DFT results

matlockite-type calcium hydride chloride by DFT-HSE06 → theoretical electronic band gap 5.0 eV
CdZn2(PO4)2 in P-1, no. 2 by DFT-HSE06 → theoretical electronic band gap 4.8 eV